First-principles data

crystal; space group; case; method; remark; result
NiAl (nickel monoaluminide); Pm3̄m; unsupported (111) film with a thickness of 0.74 nm, made, 9 atomic layers, both faces Al-terminated, with 7.1 H atoms/nm² adsorbed in an ordered layer on the top face; PBEsol on rescaled r2SCAN geometries; -; density of states at the Fermi level (per atom of the conductor) 0.361 states/(eV atom)
CoSi (cobalt monosilicide); P2₁3; unsupported (100) film with a thickness of 2.41 nm, made, 44 atomic layers, both faces Co/Si-terminated and cut 0.87 Å above the next Co/Si layer; PBEsol on rescaled r2SCAN geometries; functionals differ widely on its moments; density of states at the Fermi level 0.379 states/(eV atom)